one Mn atom on a substrate-free InSe single layer with an isolated Se vacancy in the uppermost Se plane by r2SCAN+rVV10 (remark: not checked against measurements; a trap on the path costs more to leave; from below, a trap on the path costs more to leave; leaving the opening costs more) -> top-to-bottom penetration barrier (Eb) from the as-landed adsorbed state 0.94 eV, permeation barrier through the sheet from the lower side, relative to the adsorption site where the atom lands 0.43 eV